First-principles data

[PET-OMat-S (machine-learned potential)] rhombohedral CoMoF6 (R-3) (remark: not the ground state): C44 = 34.06 GPa, polycrystalline Poisson's ratio ν (Hill average) = 0.169, polycrystalline longitudinal sound velocity = 3.786 km/s, transverse elastic wave velocity in the polycrystal = 2.389 km/s, elastic Debye temperature θ_D = 321.2 K
[PET-OMAD-S (machine-learned potential)] trigonal GePb2Te3 (P-3m1), under 6 GPa: mean atomic volume = 27.6 Å³/atom
[DFT-LDA] tetragonal WCo2Al3 (P4/mmm) (remark: without LO-TO splitting): highest phonon wavenumber at q = 0 (without LO–TO splitting) = 398 cm-1
[MACE-MPA-0+D3(BJ) (machine-learned potential)] MgCd2Zn3Te6 (Cm): bulk modulus B = 45 GPa
[PET-OMat-S (machine-learned potential)] monoclinic MoFe5 (C2/m), using the MoCr5 cell parameters (remark: without LO-TO splitting): highest phonon wavenumber at q = 0 (without LO–TO splitting) = 284 cm-1
[GGA-PBEsol] tetragonal TaNb2Mo5 (I4/mmm): bulk modulus B = 246 GPa
[GGA-PBEsol] Rh3NiGa2 (P-3m1): mean atomic volume = 13.0 Å³/atom
[DFT-LDA] monoclinic K2TlInO4 (P2/m): mean atomic volume = 14.6 Å³/atom
[GGA-PBEsol] hexagonal ZnCu6Si (P-6m2) (remark: without LO-TO splitting): highest phonon wavenumber at q = 0 (without LO–TO splitting) = 283 cm-1
[r²SCAN] tetragonal Sc3Cu2 (I4/mmm), under 4 GPa (remark: without LO-TO splitting): highest phonon wavenumber at q = 0 (without LO–TO splitting) = 240 cm-1
[optB88-vdW] monoclinic CsAgAlF6 (C2) (remark: doubtful: it includes the strain energy of another functional's geometry): E_form = -2.75 eV atom⁻¹
[GGA-PBEsol] tetragonal Tl2Se5 (I4/m): elastic Debye temperature θ_D = 144.8 K